DFT results

DFT (PBE) run on InPd2Sb in P4/mmm finished: mean Fermi velocity = 6.454 10⁵ m/s
PET-OMat-S+D3(BJ) (machine-learned potential) run on MoSSe in P3m1, -0.5% biaxial strain in the (0001) plane finished: energy relative to the unstrained cell = 0.685 meV/atom, mean in-plane stress, positive in tension = -1.195 GPa
DFT (r2SCAN) run on CoPt2NiSi2 in R3m finished: lattice constant a = 4.084 Å, lattice constant c = 17.75 Å, density = 10.96 g/cm³, mean distance to the nearest neighbour = 2.317 Å, shortest distance from Si to its first shell of neighbours = 2.235 Å, longest distance from Si to its first shell of neighbours = 2.847 Å
DFT (PBEsol) run on GaIn3P2As2 in Amm2, at 1 GPa finished: lattice constant a = 4.140 Å, lattice constant b = 8.254 Å, lattice constant c = 11.70 Å, density = 5.199 g/cm³, mean distance to the nearest neighbour = 2.482 Å, shortest distance from P to its first shell of neighbours = 2.392 Å